a-In-Ga-O (cation ratio In:Ga = 1:5), Ga atom (neighbours O at 1.86, 1.88, 1.94, 1.97 and 2.25 Å; nearest metal Ga at 3.02 Å; 4.72 Å from the defect) at an O vacancy (charge +1; the missing O was bonded to 1 In and 2 Ga; nearest metals Ga at 1.7 Å, In at 1.9 Å, Ga at 2.3 Å, Ga at 3.2 Å and Ga at 3.4 Å) / LAK on r2SCAN geometries (remark: a learned potential made the glass; this form is never the stable one in HSE06) / net s spin on the atom (in its PAW sphere): 0.003 electrons / net p spin on the atom (in its PAW sphere): 0.003 electrons / net d spin on the atom (in its PAW sphere): 0.001 electrons
the gas-phase reaction Ir(MeCp)(chd) → Ir(MeCp) + chd, chd: 1,3-cyclohexadiene / a collision-limit estimate on PBE0-D3(BJ) with Lindemann falloff (remark: not checked against measurements; the products need a change of spin) / log10 of an upper bound on the rate constant in s⁻¹ (300 °C, in 100 Pa of N2): -21.2
gaseous Co(MeCp)(CO)⁺, cation of: carbonyl(methylcyclopentadienyl)cobalt / ωB97M-V//ωB97X-D3(BJ) (remark: a ground state's spin is unsure) / ground-state spin multiplicity: 4
InGaZnO4 (P2/m), Va_Ga–Hf_In, Ga and Zn ordered in rows, charge -1, spin 1/2, on the In site with 6 O at a mean 2.19 Å, about C1 symmetry, nucleus: In with 6 O at 2.13 to 2.22 Å, 4.87 Å from the atom with the most spin / r2SCAN on HSE06 geometries / quadrupole coupling eQVzz/h of ¹¹⁵In: 170 MHz / net spin on the atom (in its Voronoi cell): 0.000 electrons